Calculated properties

compound  system  theory  remark  triplet energy relative to the quintet (without ZPE) [eV]
gaseous CoClBr⁺  quintet, cation of: bromochlorocobalt  B2GP-PLYP-D3(BJ)//ωB97X-D3(BJ)  the triplet is spin-contaminated, so the true gap may differ much  0.21
gaseous V(OMe)  name: methoxovanadium  PBE0-D3(BJ)//ωB97X-D3(BJ)  the triplet is spin-contaminated, so the true gap may differ much  0.63
gaseous Ru(NH2)⁺  quintet, cation of: amidoruthenium  B2GP-PLYP-D3(BJ)//ωB97X-D3(BJ)  -  0.44
gaseous W(OMe)⁺  quintet, cation of: methoxotungsten  B2GP-PLYP-D3(BJ)//ωB97X-D3(BJ)  -  0.35
gaseous Fe(PF3)  name: (trifluorophosphine)iron  ωB97M-V//ωB97X-D3(BJ)  the triplet is spin-contaminated, so the true gap may differ much; a ground state's spin is unsure  -0.07
gaseous MoCp(CO)⁻  quintet, anion of: carbonyl(cyclopentadienyl)molybdenum  PBE0-D3(BJ)//ωB97X-D3(BJ)  a ground state's spin is unsure  0.03
gaseous MnO2⁻  quintet, anion of: manganese dioxide  r²SCAN-D4//ωB97X-D3(BJ)  -  0.45
gaseous VCp  name: (cyclopentadienyl)vanadium  PBE0-D3(BJ)//ωB97X-D3(BJ)  the triplet is spin-contaminated, so the true gap may differ much  0.44
gaseous V(NMe2)  name: (dimethylamido)vanadium  ωB97M-V//ωB97X-D3(BJ)  the triplet is spin-contaminated, so the true gap may differ much  0.37
gaseous RhS⁺  quintet, cation of: rhodium monosulfide  B2GP-PLYP-D3(BJ)//ωB97X-D3(BJ)  the triplet is spin-contaminated, so the true gap may differ much  0.33
gaseous CoCl2(OMe2)⁺  quintet, cation of: dichloro(dimethyl ether)cobalt  ωB97M-V//ωB97X-D3(BJ)  the triplet is spin-contaminated, so the true gap may differ much  0.51
gaseous Mo(allyl)⁻  quintet, anion of: (allyl)molybdenum  B2GP-PLYP-D3(BJ)//ωB97X-D3(BJ)  the triplet is spin-contaminated, so the true gap may differ much; a ground state's spin is unsure  0.06
gaseous MoF2Cl⁻  quintet, anion of: chlorodifluoromolybdenum  r²SCAN-D4//ωB97X-D3(BJ)  -  0.46
gaseous OsF2  name: osmium difluoride  r²SCAN-D4//ωB97X-D3(BJ)  the triplet is spin-contaminated, so the true gap may differ much  0.33
gaseous V(OH)  name: hydroxovanadium  PBE0-D3(BJ)//ωB97X-D3(BJ)  the triplet is spin-contaminated, so the true gap may differ much  0.73
gaseous CoCl2(tmeda)⁺  quintet, cation of: dichloro(tetramethylethylenediamine)cobalt  r²SCAN-D4//ωB97X-D3(BJ)  -  0.36
gaseous RuF5⁻  quintet, anion of: ruthenium pentafluoride  r²SCAN-D4//ωB97X-D3(BJ)  a ground state's spin is unsure  0.33
gaseous RuMe⁺  quintet, cation of: methylruthenium  B2GP-PLYP-D3(BJ)//ωB97X-D3(BJ)  a ground state's spin is unsure  0.33
gaseous WI2  name: tungsten diiodide  r²SCAN-D4//ωB97X-D3(BJ)  -  0.91
gaseous CoCl2(NH3)⁺  quintet, cation of: amminedichlorocobalt  B2GP-PLYP-D3(BJ)//ωB97X-D3(BJ)  the triplet is spin-contaminated, so the true gap may differ much  0.55
gaseous CoCl(NH2)⁺  quintet, cation of: amidochlorocobalt  B2GP-PLYP-D3(BJ)//ωB97X-D3(BJ)  the triplet is spin-contaminated, so the true gap may differ much; a ground state's spin is unsure  0.02
gaseous MoO  name: molybdenum monoxide  B2GP-PLYP-D3(BJ)//ωB97X-D3(BJ)  the triplet is spin-contaminated, so the true gap may differ much  0.27
gaseous NbF  name: niobium monofluoride  B2GP-PLYP-D3(BJ)//ωB97X-D3(BJ)  the triplet is spin-contaminated, so the true gap may differ much  0.51
gaseous ReS⁺  quintet, cation of: rhenium monosulfide  PBE0-D3(BJ)//ωB97X-D3(BJ)  the triplet is spin-contaminated, so the true gap may differ much  0.62